Task: estimate the r2SCAN0+SOC result for Ba2MgS3 (P-3m1) (with the lattice vectors of Sr2MgS3).
Answer: theoretical band gap 3.43 eV

Q: What does HSE give for monoclinic aluminum niobate (C2/m) (ε_biax = +2% in the (001) plane)?
A: The theoretical band gap is 5.07 eV.

Task: estimate the PET-OMat-S (machine-learned potential) result for HfGe3Si2N8 (R3m).
Answer: volume 10.3 Å³/atom

Task: estimate the GGA-PBEsol result for YNi3Ga2 (Cmmm) (remark: without LO-TO splitting).
Answer: highest zone-center phonon 307 cm-1

Q: What does HSE12s give for YGaH6 (R-3m) (with the lattice vectors of YRhH6)?
A: The theoretical band gap is 0.00 eV.

Q: What does GGA-PBEsol give for Ti3Ag5 (Amm2)?
A: The formation energy is 0.08 eV/atom.

Q: What does r²SCAN give for CrMo2Pd6Zn3 (Cmmm) (remark: not the ground state)?
A: The formation energy is -0.28 eV/atom.

Task: estimate the r²SCAN result for Ca3CdO4 (Pmmm) ((001) plane strained biaxially by -1.5%, remaining dimensions unchanged) (remark: without LO-TO splitting).
Answer: highest zone-center phonon 478 cm-1

Q: What does HSEsol+SOC give for Zr3TiC (Pm-3m)?
A: The density of states within about 0.2 eV of the Fermi level is 0.933 states/eV per atom, the shear modulus (Hill average) is 75.31 GPa, the Young's modulus (Hill average) is 192.4 GPa, the elastic constant C11 is 249.2 GPa, the elastic constant C12 is 91.70 GPa and the elastic constant C44 is 73.09 GPa.

Task: estimate the r²SCAN result for BaTa2As2O11 (R-3m).
Answer: formation energy -2.44 eV/atom

Q: What does WC give for orthorhombic copper germanium selenide (Imm2)?
A: The theoretical band gap is 0.00 eV.
In experiments on it, the band gap is 0.78 eV (direct).

Task: estimate the r2SCAN+D3(BJ)-ATM result for InAlBSb3 (Pmn21).
Answer: volume 26.6 Å³/atom

Q: What does r²SCAN give for Tl4H3F (I4/mmm) (on the lattice of K4H3F)?
A: The mean distance to the nearest neighbour is 2.761 Å and the mean distance from the Tl site to its 6 nearest neighbours is 2.774 Å.

Q: What does GGA-PBEsol give for FePt2Ni (P4/mmm)?
A: The volume is 13.2 Å³/atom.

Q: What does GGA-PBEsol give for RbKCa2As2 (P4mm)?
A: The elastic constant C13 is 16.59 GPa, the elastic constant C33 is 37.62 GPa, the elastic constant C44 is 5.55 GPa, the Poisson's ratio (Hill average) is 0.301, the longitudinal speed of sound in a polycrystal is 3.552 km/s and the transverse speed of sound in a polycrystal is 1.896 km/s.

Task: estimate the AM05 result for AgHg2BTe4 (I-4).
Answer: theoretical band gap 0.00 eV